- H3PO4-aided reaction of Si(NHSiH3)3-NH2 (SiN cluster model) with liquid water to break the Si-N bond, associative attack at 1 molar etchant, with 3 more water molecules included explicitly: ωB97M-V/SMD//B3LYP-D4 (remark: this method missed its lab check; ωB97M-V's Si-N barriers are far below those from measured etch rates) free energy of activation ΔG_act (25 °C, max. rise from reactants or any prior minimum) 54.0 kJ mol⁻¹, log10 of the Eyring rate constant per bond (s⁻¹) at 25 °C and 1 M etchant 3.3
- the aqueous oxidation of the Si-Si bond of SiH-Si under the dimer of a nine-atom cage cut from Si(100) and capped with H (a cluster model of silicon) by H2O2, 3 further explicit waters, etchant at 1 mol/L, multistep oxidation: PBE0-D3(BJ)/SMD//B3LYP-D4 (remark: this method missed its lab check) free energy of activation ΔG_act (25 °C, max. rise from reactants or any prior minimum) 113.8 kJ mol⁻¹, log10 of the Eyring rate constant per bond (s⁻¹) at 25 °C and 1 M etchant -7.1
- the aqueous cleavage of the Si-H bond of Si(OH)3-H by HF2⁻, 3 further explicit waters, etchant at 1 mol/L, associative path: ωB97M-V/SMD//B3LYP-D4 (remark: this method missed its lab check) free energy of activation ΔG_act (25 °C, max. rise from reactants or any prior minimum) 56.1 kJ mol⁻¹, log10 of the Eyring rate constant per bond (s⁻¹) at 25 °C and 1 M etchant 3.0, log_10 of the per-bond second-order Eyring rate constant (M⁻¹ s⁻¹) at 25 °C in the dilute limit 3.0
- HF-induced Ge-Ge bond breaking in Ge(GeH3)2(OH)-GeH3 (a germanium cluster model) in water, microsolvated by 3 additional H2O, c(etchant) = 1 mol/L, direct path without an adduct: LC-ωPBE-D3(BJ)/SMD//B3LYP-D4 (remark: this method missed its lab check; ωB97M-V's barriers for Ge and SiGe are far above those from measured etch rates) free energy of activation ΔG_act (25 °C, max. rise from reactants or any prior minimum) 154.5 kJ mol⁻¹, log10 of the Eyring rate constant per bond (s⁻¹) at 25 °C and 1 M etchant -14.3
- OH⁻-mediated Si–N bond scission in the SiCN model cluster Si(NH2)3-NHCH3 in water, associative attack at 1 molar etchant, with 3 more water molecules included explicitly: ωB97M-V/SMD//B3LYP-D4 (remark: this method missed its lab check; ωB97M-V's Si-N barriers are far below those from measured etch rates) free energy of activation ΔG_act (25 °C, max. rise from reactants or any prior minimum) 75.2 kJ mol⁻¹, log10 of the Eyring rate constant per bond (s⁻¹) at 25 °C and 1 M etchant -0.4, log_10 of the per-bond second-order Eyring rate constant (M⁻¹ s⁻¹) at 25 °C in the dilute limit -0.4
- wet-etch reaction in which aqueous OH⁻ breaks the Ge-Ge bond of germanium modeled as a GeH(GeH3)(OH)-GeH3 cluster, 3 additional explicit waters, etchant concentration 1 mol/L, direct mechanism with no adduct formation, alternative to the lowest-energy path located: PBE0-D3(BJ)/SMD//B3LYP-D4 (remark: this method missed its lab check; ωB97M-V's barriers for Ge and SiGe are far above those from measured etch rates) free energy of activation ΔG_act (25 °C, max. rise from reactants or any prior minimum) 76.7 kJ mol⁻¹
- aqueous cleavage of the Sn-O bond of Sn(CH3)(OH)2-OSn(OH)2CH3 (a cluster model of a tin-oxo resist) by HF2⁻, 1 M etchant, 3 more waters treated explicitly, bond from the metal to the incoming group forms first: r²SCAN-D4/SMD//B3LYP-D4 (remark: this method missed its lab check; the metal has fewer neighbors than in many solids, so may react far more easily than its film; the metal may hold too few waters; ωB97M-V's barriers on metals are below measured ones; forms with a further bridge, which can be much lower, were left out) free energy of activation ΔG_act (25 °C, max. rise from reactants or any prior minimum) 33.2 kJ mol⁻¹, log10 of the Eyring rate constant per bond (s⁻¹) at 25 °C and 1 M etchant 7.0
- Si-Si oxidation in Si(OH)3-SiH3 (Si cluster model) by aqueous H2O2 + HF, 3 further explicit waters, etchant at 1 mol/L, its parts already together, an alternative to the lowest path found, multistep oxidation: PBE0-D3(BJ)/SMD//B3LYP-D4 (remark: this method missed its lab check) free energy of activation ΔG_act (25 °C, max. rise from reactants or any prior minimum) 88.0 kJ mol⁻¹
- aqueous cleavage of the Si-F bond of Si(OSiH3)3-F (a cluster model of fluorinated SiO2) by HO2⁻ (keeping its O-O bond), associative attack at 1 molar etchant, with 3 more water molecules included explicitly: ωB97M-V/C-PCM//B3LYP-D4 (remark: this method missed its lab check) free energy of activation ΔG_act (25 °C, max. rise from reactants or any prior minimum) 33.3 kJ mol⁻¹, log10 of the Eyring rate constant per bond (s⁻¹) at 25 °C and 1 M etchant 7.0
- reaction SiH2(OH)-Si(OH)3 + HF2⁻ (Si-Si cleavage, aqueous, Si cluster model), associative attack at 1 molar etchant, with 3 more water molecules included explicitly: ωB97M-V/SMD//B3LYP-D4 (remark: this method missed its lab check; B3LYP-D4 and ωB97M-V disagree, so the saddle may be misplaced) free energy of activation ΔG_act (25 °C, max. rise from reactants or any prior minimum) 73.0 kJ mol⁻¹, log10 of the Eyring rate constant per bond (s⁻¹) at 25 °C and 1 M etchant 0.0, log_10 of the per-bond second-order Eyring rate constant (M⁻¹ s⁻¹) at 25 °C in the dilute limit 0.0
- the aqueous cleavage of the Si-O bond of Si(OSiH3)2(OH)-OH (a cluster model of SiO2) by H3PO4, 3 further explicit waters, etchant at 1 mol/L, associative path: ωB97M-V/SMD//B3LYP-D4 (remark: this method missed its lab check) free energy of activation ΔG_act (25 °C, max. rise from reactants or any prior minimum) 61.2 kJ mol⁻¹, log10 of the Eyring rate constant per bond (s⁻¹) at 25 °C and 1 M etchant 2.1, log_10 of the per-bond second-order Eyring rate constant (M⁻¹ s⁻¹) at 25 °C in the dilute limit 2.1
- Ga–O bond scission in Ga(OH)2(H2O)-OGa(OH)2(H2O), a molecular model of Ga2O3, via acidic hydrolysis with H3O⁺ in water, 3 more waters included explicitly, 1 mol dm⁻³ etchant, proceeds by hydrolysis: PBE0-D3(BJ)/SMD//B3LYP-D4 (remark: this method missed its lab check; the metal has fewer neighbors than in many solids, so may react far more easily than its film; the metal may hold too few waters; ωB97M-V's barriers on metals are below measured ones; forms with a further bridge, which can be much lower, were left out) free energy of activation ΔG_act (25 °C, max. rise from reactants or any prior minimum) 29.9 kJ mol⁻¹, log10 of the Eyring rate constant per bond (s⁻¹) at 25 °C and 1 M etchant 7.6